First-principles data

Within DFT-PBEsol, BaAuGa2Al in I-4m2 is found to have an E_form of -0.50 eV/atom. ordered Rb1.25K0.75S in Pm was studied in optB88-vdW, where its E_form equals -1.25 eV/atom. Cu2Ga2Al in P-3m1 was studied in RPA@r²SCAN, where its E_form equals -0.08 eV/atom. SrPt3O6 in Cmmm was studied in BEEF-vdW (remark: doubtful: it includes the strain energy of another functional's geometry), where its E_form equals -1.03 eV/atom. Within DFT-HSE06, Cs2Ag2TiTe4 in C222 (remark: doubtful: it includes the strain energy of another functional's geometry) is found to have an E_form of -0.88 eV/atom. SrZn2Ag3 in P6/mmm was studied in MACE-MPA-0 (machine-learned potential), where its E_form equals -0.22 eV/atom. Within MACE-MPA-0 (machine-learned potential), PbZn3Se4 in P-43m is found to have an E_form of -0.55 eV/atom. Within AM05, Tl3NbS4 in I-43m (remark: doubtful: it includes the strain energy of another functional's geometry) is found to have an E_form of -0.58 eV/atom. TiNiAl2 in Cmcm was studied in DFT-r2SCAN, where its E_form equals -0.56 eV/atom. Within r²SCAN+D3(BJ), InBr3 in C2/m is found to have an E_form of -1.23 eV/atom. As measured, InBr3 (C2/m) has a formation enthalpy of -428.9 kJ/mol (298 K). Within rMS-RPBEl, LaZrAs2 in R-3m is found to have an E_form of -1.38 eV/atom. W3VC2N2 in R-3m was studied in DFT-PBEsol, where its E_form equals -0.18 eV/atom. BaPtF6 in R-3m was studied in DFT-r2SCAN, where its E_form equals -2.67 eV/atom. Within OFR2, Ti3Te in Pm-3n is found to have an E_form of -0.37 eV/atom. SrSn2As2 in R-3m was studied in DFT-PBEsol, where its E_form equals -0.56 eV/atom. Au2PdInSb in P3m1 was studied in DFT-PBEsol, where its E_form equals -0.10 eV/atom.